PBEsol predicts that CsLaTi2O6 in C2/m (remark: doubtful) has an effective mass of electrons of 2.20 m_e.

HSE06 predicts that CrRh2 in Immm (remark: not the ground state; doubtful) has a compression modulus of 286 GPa.